Calculated properties

HfO2 (hafnium(IV) oxide) in Pca21, Al–Al complex (Al_Hf–Al_Hf), charge -1, spin 1/2, about C1 symmetry, nucleus: O with 1 Al at 1.86 Å and 1 Hf at 2.20 Å, with the most spin; HSE06 (remark: this charge is never the stable one; the electron may be partly the host's own); principal ¹⁷O hyperfine value (smallest in size): 64.8 MHz; principal ¹⁷O hyperfine value (middle in size): 65.4 MHz; principal ¹⁷O hyperfine value (largest in size): -275 MHz; core-polarization part of the isotropic ¹⁷O hyperfine coupling: 97.2 MHz
MgCl2(10-14), ligand transfer Cl* + Htfac → tfac* + HCl (tfac = trifluoroacetylacetonate), which hands tfac to a top Mg atom (originally bonded to 5 Cl), lateral cell area of 1.56 nm²; r2SCAN+rVV10 (remark: not checked against measurements; includes a rearrangement after desorption); desorption energy of the gaseous product: -0.24 eV
reaction of H3O⁺(aq) with the ScN model cluster ScCl2(H2O)-NHSc(OH)2(H2O) that hydrolyzes the Sc–N bond, extra explicit H2O: 3, etchant: 1 mol/L, reaction type: hydrolysis; ωB97M-V/SMD//B3LYP-D4 (remark: this method missed its lab check; the change with temperature is unreliable; the metal has fewer neighbors than in many solids, so may react far more easily than its film; the metal may hold too few waters; ωB97M-V's barriers on metals are below measured ones; forms with a further bridge, which can be much lower, were left out); Gibbs energy barrier at 80 °C (largest rise from the reactants or any minimum reached first): 68.8 kJ/mol; log10 of the Eyring rate per bond in s⁻¹ (80 °C, 1 mol/L of etchant): 2.7; Gibbs energy barrier at 160 °C (largest rise from the reactants or any minimum reached first): 71.3 kJ/mol; log10 of the Eyring rate per bond in s⁻¹ (160 °C, 1 mol/L of etchant): 4.4
NbAs (niobium monoarsenide) in I41md, decohesion between adjacent (001) planes, NbAs-type, cleaved between atomic layers 1.97 Å apart to give Nb- and As-terminated surfaces; r2SCAN+rVV10 on r2SCAN geometries (remark: not checked against measurements; r2SCAN probably overstates the clean faces' magnetism; the clean faces are a reconstruction, which may need heat to form); relaxed work of separation (both faces together, in the 1×1 cell): 2.83 J/m²
polar o-HfO2 with 6.25% of the cations replaced by Sr and 3.12% of the O sites left vacant as compensation, coherent with the (111) plane of the polar phase at +2% biaxial strain, in its own most stable orientation, one SQS supercell (Hf30Sr2O62); r2SCAN+rVV10 (remark: the best-oriented polar phase is strongly distorted); effective coordination number of Sr: 6.8; mean bond length of Sr: 2.498 Å; effective coordination number of Hf: 6.4; mean bond length of Hf: 2.128 Å; effective coordination number of O: 3.3; mean bond length of O: 2.133 Å
amorphous In-Ga-Zn-O (In:Ga:Zn = 2:1:1), In atom (bonded to 6 O; to 5 O without the defect; 3.94 Å from the defect) at an O vacancy with one H 2.6 Å away (charge -1; as H on metal; the missing O was bonded to 1 In, 1 Ga and 2 Zn; the metals nearest to the vacant site are Ga at 1.6 Å, In at 1.7 Å, Zn at 2.2 Å, Zn at 2.3 Å and Zn at 3.6 Å); r²SCAN (remark: such values missed their lab check, which had only other elements; a learned potential made the glass; metals trap two of the electrons, and in HSE06 such forms are almost never as stable as charge +1); quadrupole coupling C_Q of ¹¹⁵In: -279 MHz; field-gradient asymmetry η: 0.67
alpha-beryllium monoxide, H interstitial, spin state with total moment 1 μB for defect charge 0 and 0 μB for defect charge -1; HISS (remark: one charge is never the lowest (negative U)); mass-weighted displacement ΔQ between the charge states (0/-1): 1.51 amu^½ Å; largest displacement of an atom between the charge states (0/-1): 0.22 Å
reaction N2H4* → 2 NH2* on Ru(10-15) precovered with 0.6 cymene per nm², 1.69 nm² cell, cymene: p-cymene; harmonic transition-state theory on rev-vdW-DF2 (remark: this method missed its lab check on clean surfaces' barriers; the search may have missed a lower arrangement of the layer); log10 of the forward rate constant in s⁻¹ (200 °C): 8.9; log10 of the forward rate constant in s⁻¹ (300 °C): 9.7; log10 of the forward rate constant in s⁻¹ (400 °C): 10.3; log10 of the backward rate constant in s⁻¹ (300 °C, per site at unit coverages): -13.0
a Si dangling bond (backed by two Si and one O) near the interface of SiO2 on Si(001) (model 3), 0.7 Å into the Si from interface 2, total charge 0, reaction: Si• + H2 → Si-H + H; RPBE (remark: one path at one site in one model; the same calculation in HSE06 missed its lab check); reaction energy from separated reactants to separated products: 1.44 eV
AlN (aluminium nitride), Ge–Si complex (Ge_Al–Si_Al), charge -1, spin 1/2, about Cs symmetry, nucleus: Si with 4 N at 1.68 to 1.81 Å, part of the defect, 3.47 Å from the atom with the most spin; HSE06 (remark: this charge is never the stable one; the isotropic part lacks core polarization); principal ²⁹Si hyperfine value (smallest in size): -1.54 MHz; principal ²⁹Si hyperfine value (middle in size): 1.69 MHz; principal ²⁹Si hyperfine value (largest in size): 2.18 MHz
gas-phase reaction RhF5I + HI → RhF4I2 + HF; ωB97M-V//ωB97X-D3(BJ) (remark: this method missed its lab check on activation energies; spin-contaminated; a ground state's spin is unsure; a far lower saddle may exist); activation enthalpy at 298 K (from separated reactants, quartet path): -107.5 kJ/mol
O diffusion along the coincidence interface of Cu(111) with C-terminated 3C-SiC(-1-1-1), matched at 13:9 surface cells, rotated by 13.9°, SiC strained by -1.4% and -1.4%; RPBE (remark: the same calculation in r2SCAN missed its lab check; an idealized interface); segregation energy from its most stable site in bulk Cu (negative if bound): -1.12 eV